DFT results

Crystal  Symmetry  Functional  Remark  ΔE_mix vs. P-62m Na3Ba3AsSb2 and P-62m Na3Sr3AsSb2 [meV per atom]
Na3Ba2SrAsSb2  Amm2, #38  WC  doubtful: it includes the strain energy of another functional's geometry  1.198
Na3BaSr2AsSb2  Amm2, #38  WC  doubtful: it includes the strain energy of another functional's geometry  1.399